With r²SCAN with the gap of HSE06, with independent particles, we obtain for BaZrN2 (P4/nmm) (gap: HSE06, wavelength: 193, period: 100, width: 30, height: 150) an index of refraction of the film at 193 nm of 2.36 and an optical constant k of the film at 193 nm of 1.42.
With r²SCAN, with independent particles, we obtain for Pd19Pt2Au6O30 (Immm) (gap: HSE06, wavelength: 193, period: 100, width: 30, height: 150) an index of refraction of the film at 193 nm of 1.96 and an optical constant k of the film at 193 nm of 1.46.
With r²SCAN+rVV10 with the gap of HSE06, with independent particles, we obtain for BaBiO2Br (Pnma) (gap: HSE06, wavelength: 193, period: 100, width: 30, height: 150) an index of refraction of the film at 193 nm of 2.42 and an optical constant k of the film at 193 nm of 1.24.
With r²SCAN with the gap of HSE06, with independent particles, we obtain for Ba2LaNbO6 (C2/m) (gap: HSE06, wavelength: 193, period: 100, width: 30, height: 150) an index of refraction of the film at 193 nm of 2.18 and an optical constant k of the film at 193 nm of 1.27.
Calculations on MnNb2O6 (Pbcn) (gap: HSE06, wavelength: 193, period: 100, width: 30, height: 150) with r²SCAN+U with the gap of HSE06, with independent particles yield an index of refraction of the film at 193 nm of 2.65 and an optical constant k of the film at 193 nm of 1.25.
Calculations on SrZn2N2 (P-3m1) (gap: HSE06, wavelength: 193, period: 100, width: 30, height: 150) with r²SCAN with the gap of HSE06, with independent particles yield an index of refraction of the film at 193 nm of 2.01 and an optical constant k of the film at 193 nm of 1.27.
With r²SCAN+rVV10 with the gap of G₀W₀@r²SCAN, with independent particles, we obtain for Bi2SiO5 (Cmc21) (gap: G0W0, wavelength: 193, period: 100, width: 30, height: 150) an index of refraction of the film at 193 nm of 3.22 and an optical constant k of the film at 193 nm of 0.72.
Calculations on LuBiCl6 (R3) (gap: own, wavelength: 193, period: 100, width: 30, height: 150) with r²SCAN, with independent particles yield an index of refraction of the film at 193 nm of 2.02 and an optical constant k of the film at 193 nm of 1.18.
With r²SCAN with the gap of HSE06, with independent particles, we obtain for Ba2ZrON2 (P4/nmm) (gap: HSE06, wavelength: 193, period: 100, width: 30, height: 150) an index of refraction of the film at 193 nm of 2.39 and an optical constant k of the film at 193 nm of 1.06.
Calculations on Ta5Sn2Ge (I4/mcm) (gap: HSE06, wavelength: 193, period: 100, width: 30, height: 150) with r²SCAN, with independent particles yield an index of refraction of the film at 193 nm of 2.29 and an optical constant k of the film at 193 nm of 2.15.
Calculations on wolframite-type MnWO4 (gap: HSE06, wavelength: 193, period: 100, width: 30, height: 125) with r²SCAN+U with the gap of HSE06, with independent particles yield an index of refraction of the film at 193 nm of 2.28 and an optical constant k of the film at 193 nm of 1.17.
Calculations on ordered In0.5Ga0.5N (Pna21) (gap: G0W0, wavelength: 193, period: 100, width: 30, height: 150) with r²SCAN with the gap of G₀W₀@r²SCAN, with independent particles yield an index of refraction of the film at 193 nm of 2.52 and an optical constant k of the film at 193 nm of 1.14.
Calculations on Pd12O6BrCl11 (C2) (gap: own, wavelength: 193, period: 100, width: 30, height: 150) with r²SCAN, with independent particles yield an index of refraction of the film at 193 nm of 1.96 and an optical constant k of the film at 193 nm of 0.67.
With r²SCAN, with independent particles, we obtain for LaThSbS (R3m) (gap: HSE06, wavelength: 193, period: 100, width: 30, height: 150) an index of refraction of the film at 193 nm of 2.04 and an optical constant k of the film at 193 nm of 1.91.
With r²SCAN, with independent particles, we obtain for K14TlY10Sc5S30 (C2) (gap: own, wavelength: 193, period: 100, width: 30, height: 150) an index of refraction of the film at 193 nm of 2.15 and an optical constant k of the film at 193 nm of 1.34.
Calculations on BaBiO2I (Pnma) (gap: G0W0, wavelength: 193, period: 100, width: 30, height: 150) with r²SCAN with the gap of G₀W₀@r²SCAN, with independent particles yield an index of refraction of the film at 193 nm of 2.73 and an optical constant k of the film at 193 nm of 1.28.
With r²SCAN with the gap of G₀W₀@r²SCAN, with independent particles, we obtain for Sr2GaNbO6 (I4/m) (gap: G0W0, wavelength: 193, period: 100, width: 30, height: 150) an index of refraction of the film at 193 nm of 2.87 and an optical constant k of the film at 193 nm of 1.12.
Calculations on CuTiO3 (P-1) (gap: HSE06, wavelength: 193, period: 100, width: 30, height: 150) with r²SCAN with the gap of HSE06, with independent particles yield an index of refraction of the film at 193 nm of 2.45 and an optical constant k of the film at 193 nm of 1.31.
Calculations on Sn3O4 (P21/c) (gap: HSE06, wavelength: 193, period: 100, width: 30, height: 150) with r²SCAN with the gap of HSE06, with independent particles yield an index of refraction of the film at 193 nm of 1.68 and an optical constant k of the film at 193 nm of 1.16.
With r²SCAN with the gap of G₀W₀@r²SCAN, with independent particles, we obtain for GaVO4 (P-1) (gap: G0W0, wavelength: 193, period: 100, width: 30, height: 150) an index of refraction of the film at 193 nm of 2.24 and an optical constant k of the film at 193 nm of 1.15.
Calculations on Mg2Hg2Te3I2 (I-4m2) (gap: HSE06, wavelength: 193, period: 100, width: 30, height: 150) with r²SCAN with the gap of HSE06, with independent particles yield an index of refraction of the film at 193 nm of 2.26 and an optical constant k of the film at 193 nm of 1.68.
With r²SCAN with the gap of G₀W₀@r²SCAN, with independent particles, we obtain for CsPt2S3 (R-3m) (gap: G0W0, wavelength: 193, period: 100, width: 30, height: 150) an index of refraction of the film at 193 nm of 2.16 and an optical constant k of the film at 193 nm of 1.11.
Calculations on brannerite-type CdV2O6 (C2/m) (gap: HSE06, wavelength: 193, period: 100, width: 30, height: 200) with r²SCAN+U with the gap of HSE06, with independent particles yield an index of refraction of the film at 193 nm of 2.16 and an optical constant k of the film at 193 nm of 1.12.
With r²SCAN with the gap of HSE06, with independent particles, we obtain for NaNbSiO5 (P21/c) (gap: HSE06, wavelength: 193, period: 100, width: 30, height: 180) an index of refraction of the film at 193 nm of 2.22 and an optical constant k of the film at 193 nm of 1.18.